MoSi (Pm-3m) by r2SCAN (remark: the magnetic order is undecided) → magnetization M 0.09 μB/atom
beta-K2CO3 (C2/c) by r2SCAN → mass per unit volume 2.47 g/cm³, cohesive energy per atom 4.89 eV/atom; vs measured: K2CO3 (P21/c): density 2428 kg/m³, or 2.428 g/cm³ (293 K)
YOS (P-3m1, No. 164) by r²SCAN+rVV10 → volume 17.8 Å³ per atom
Pt2InSb (P-3m1, No. 164) by r2SCAN → volume 20.5 Å³ per atom
Zn2OF2 (C2/c, No. 15) by the Wannier-Mott model (on r²SCAN's masses and permittivity) → exciton binding energy in the hydrogenic Wannier model 0.382 eV, exciton radius in the hydrogenic Wannier-Mott model 6.2 Å
BeB2Se4 (P42/m) by r2SCAN → high-frequency relative permittivity 3.67, frequency of the lowest Γ-point optical mode 23 cm⁻¹, highest Γ-point phonon frequency including LO–TO splitting 841 cm⁻¹, reciprocal effective permittivity for polarons (1/ε∞ − 1/ε0) 0.0555
LuReB2 (Pnma) by r2SCAN → net transport spin polarization along the majority-spin direction 0.0 %, lowest Drude plasma frequency in any crystal direction 1.00 eV, highest Drude plasma frequency along any direction 1.31 eV, resistivity scaling figure of merit ρ_0 × λ 102.8 10⁻¹⁶ Ω m², best-axis resistivity scaling figure of merit ρ_0 × λ 83.9 10⁻¹⁶ Ω m², ρλ along the worst axis 144.7 10⁻¹⁶ Ω m²
Rb3Au3P2 (R-3m), temperature: 600, doping: 19 by a relaxation time of 10 fs in PBEsol → power factor S²σ at optimal electron doping at 600 K for a relaxation time of 10 fs 41.5 μW/(cm K²), peak thermoelectric power factor (PF) for holes at 600 K with a constant relaxation time of 10 fs 31.1 μW/(cm K²)
alpha-ThSi2-type LaSi2 by PET-MAD → (∂P/∂T)_V at 300 K (MLIP) 3.24 MPa/K
BiPS4 (P-1, No. 2) by r²SCAN+D4 → magnetization M 0.00 μB/atom
KTaTe2 (R3m, No. 160), element: Te by r²SCAN+rVV10, harmonic → frequency of the lowest-lying optic mode at the Brillouin-zone centre (r²SCAN, imaginary taken as negative) 96 cm⁻¹, highest optical phonon frequency at the Gamma point calculated with r2SCAN without LO/TO splitting 217 cm⁻¹, r2SCAN frequency of the softest cell-doubling mode (imaginary shown as negative) 28 cm⁻¹, largest imaginary phonon frequency (r2SCAN, given as negative, 0 if none) 0 cm⁻¹, upper limit of the r2SCAN phonon spectrum 219 cm⁻¹, r2SCAN phonon frequency averaged over all modes 129 cm⁻¹
CsTlI2F4 (R-3m, No. 166) by r2SCAN → magnetization M 0.00 μB/atom
K2SiH6 (P63mc) by r²SCAN, for one domain at 0 K → absolute c-axis piezoelectric strain coefficient d_33 7.1 pC/N
LuOBr (Pmmn, No. 59) by r²SCAN+D4 → magnetization M 0.00 μB/atom
CoNiBeSi (R-3m, No. 166) by r2SCAN → calculated band gap 0.00 eV
NaSb(BO3)2 (R-3c, No. 167) by r2SCAN → E_f -2.20 eV/atom